Simulation summary

| formula | space group | method | volume [Å³/atom] |
|---|---|---|---|
| AuIrS2 | R-3m | LDA | 18.6 |
| Au1 Ni2 Sn2 | P3m1, trigonal | PBEsol | 16.7 |